First-principles data

With r2SCAN+rVV10, we obtain for a surface O atom (bonded to 2 Hf, and to Hf of the adsorbate; 0.7 Å below the adsorbate-free surface's top heavy atom) beside the adsorbed product of the step O-H* + HfCl4 → O-HfCl3* + HCl on OH-terminated m-HfO₂(001) (7.6 bridging OH nm⁻²) (adsorbate coverage of 0.95 per nm²) (remark: the product may have lower forms) a length of the shortest oxygen–hafnium bond of 2.08 Å, a longest O-Hf bond distance of 2.16 Å and an O–Hf bond length to the adsorbate of 2.09 Å.